DFT results

## TiS2 [P-3m1], on the lattice of SnS2
PBE+D3(BJ) results
VRH shear modulus G: 15.74 GPa
Young's modulus (Voigt–Reuss–Hill average): 30.96 GPa
c11: 77.21 GPa
c12: 1.92 GPa
c13: -4.74 GPa